tetragonal LaZnPO (P4/nmm, no. 129), (100)-oriented surface, 10.0 Å thin film; HSE; calculated minimum vertical band gap 1.917 eV; vs measured: bulk LaZnPO (P4/nmm): band gap = 1.5 eV (approximate)
monoclinic Pd6TeSe7 (Cm, no. 8); r2SCAN+D3(BJ); formation energy -0.28 eV atom⁻¹
ZnCdSi2As4 (C2); PBE0 (remark: doubtful: it includes the strain energy of another functional's geometry); mixing energy relative to ZnSiAs2 and CdSiAs2 in the I-42d structure 9.976 meV atom⁻¹
cubic intermetallic AgCuSn (F-43m, no. 216), In atom occupying an Ag lattice site (In(Ag)), 1 out of 8; optPBE-vdW (remark: doubtful: it includes the strain energy of another functional's geometry); substitution energy E_sub -0.27 eV
La3Al3Ga2SnO14 (P321); r²SCAN; volume 12.9 Å3/atom
tetragonal lanthanum gold oxide (LaAuO) (P4/nmm, no. 129), (101)-oriented surface, 10.6 Å thin film; GGA-PBEsol; valence band maximum below the vacuum level 3.98 eV
Cu2NiAlTe4 (I-42m); LDA; mean density of states in a window of roughly ±0.4 eV centred on EF 0.684 states/eV per atom
Fe4Ir, (110) film, about 9 Å thick ({310} on the underlying cubic axes), with Mo for the outermost Fe; GGA-PBEsol; magnetization M 1.48 μ_B/atom
rhombohedral platinum palladium silver boride (PtPdAgB) (R3m, no. 160), (11-20)-oriented surface, 9.2 Å thin film; PET-OMAD-S (machine-learned potential); E_surf 1.53 J/m^2
CoNiAs (Pnma), neutral As vacancy, 24-atom cell; PBEsol+DMFT; long-time d-shell moment in the paramagnet (maximum over sites) 0.829 μB; largest instantaneous d-electron local moment 1.569 μB
monoclinic intermetallic BaIn3Bi2 (C2/m, no. 12); GGA-PBEsol; bulk modulus K 23 GPa
tetragonal intermetallic MgLa2Zn (P4/mmm, no. 123), Y atom occupying a La lattice site (Y(La)), 1 out of 16; HSE12s; mean density of states in a window of roughly ±0.4 eV centred on EF 0.834 states/eV per atom
tetragonal intermetallic MgSc5Zn4 (P4/mmm, no. 123), (101)-oriented surface, 9.7 Å thin film; r2SCAN+D3(BJ)-ATM; work function 3.66 eV
InGaNAs (Cm); HSEsol; mean density of states in a window of roughly ±0.4 eV centred on EF 0.079 states/eV per atom
TaNbMoMn (P4mm), (110) surface, 13.2 Å film; HISS (remark: doubtful: it includes the strain energy of another functional's geometry); E_surf 3.24 J/m^2
Mg2Pt3Ga2 (R-3m), In substituting for Ga, 1 in 14; GGA-PBEsol; substitution energy E_sub 0.61 eV
cubic rubidium platinum hydride (Rb2PtH6) (Fm-3m, no. 225), (110)-oriented surface, 11.9 Å thin film; TPSS; valence band maximum below the vacuum level 5.65 eV
Ca5VO6 (C2/m), S substituting for O (site 1 of 2), 1 in 24; GGA-PBEsol (remark: not the ground state); net spin magnetic moment per cell 12 μB; largest atomic spin magnetic moment 2.255 μB
tetragonal lanthanum palladium telluride (La2Pd2Te) (P4/mbm, no. 127), (100)-oriented surface, 3.9 Å thin film; r²SCAN; mean density of states in a window of roughly ±0.2 eV centred on EF 0.308 states/eV per atom
HfSe (I41md), P substituting for Se, 1 in 18; HSE; calculated gap between the highest occupied and lowest unoccupied levels 0.000 eV
tetragonal rutile vanadium dioxide, (101)-oriented surface, 9.5 Å thin film; HSE (remark: doubtful: the cells may be in different spin or electronic states, so their differences needn't come from the stated change); calculated VBM–CBM gap 0.80 eV; vs measured: bulk VO2 (P21/c): band gap = 0.6 eV
orthorhombic titanium vanadium oxide (TiVO4) (C222_1, no. 20), (110)-oriented surface, 9.2 Å thin film; SevenNet-0 (machine-learned potential); E_surf 0.62 J/m^2
monoclinic lanthanum palladium germanide (La2Pd3Ge5) (C2/c, no. 15), neutral Ge antisite on the Pd site (Ge(Pd)) (5-fold site), simulation box of 40 atoms; HSEsol; mean density of states in a window of roughly ±0.4 eV centred on EF 0.266 states/eV per atom
tetragonal intermetallic VPt3Zn2 (P4/mmm, no. 123), (101)-oriented surface, 10.7 Å thin film; r2SCAN+SOC; work function 4.82 eV
Ga6PAs4Sb (Cm), neutral As vacancy (site 4 of 4), 36-atom cell, from the pure elements; GGA-PBEsol; formation energy E_f 2.67 eV
β-lutetium pyrosilicate, Re atom occupying a Si lattice site (Re(Si)), 1 out of 6; GGA-PBEsol (remark: doubtful: two programs disagree under PBEsol); largest atomic spin magnetic moment 0.479 μB
Sn2SSe2Te (C2/m), Cl substituting for Te, 1 in 4; PET-OMat-S+D3(BJ) (machine-learned potential); substitution energy E_sub -1.42 eV
monoclinic indium gallium phosphide (InGaP2) (Cm, no. 8); GGA-PBEsol (remark: doubtful); static εr 13.7
monoclinic SnGe3Si2N8 (C2/m, no. 12), neutral missing Ge atom (v(Ge)) (4-fold site), 28 atoms per supercell, pure elements as reference; AM05 (remark: doubtful: it includes the strain energy of another functional's geometry); formation energy E_f 7.82 eV
LiAgSO4 (I-4); GGA-PBEsol; elastic constant C33 58.50 GPa; elastic constant C44 13.45 GPa; Poisson's ratio (Voigt–Reuss–Hill average) 0.391; longitudinal wave velocity of the polycrystalline aggregate 4.218 km s⁻¹; vt (polycrystal) 1.787 km s⁻¹; ΘD (elastic) 250.9 K
tetragonal intermetallic Mg5LaAg4 (P4/mmm, no. 123), neutral native Ag interstitial (Ag(i)), simulation box of 40 atoms; r²SCAN; mean density of states in a window of roughly ±0.4 eV centred on EF 0.376 states/eV per atom
Ga2Al4P3As3 (Cm), N substituting for P (site 3 of 3), 1 in 6; HSE; calculated largest energy gap near the Fermi level 0.937 eV; calculated gap between the highest occupied and lowest unoccupied levels 0.937 eV